Simulation summary

According to r2SCAN+rVV10, a (100) slab of KNa₂CrO₄ (potassium sodium chromium oxide) in I4̄2m (film thickness 8.6 Å) has an ionization energy of 3.89 eV.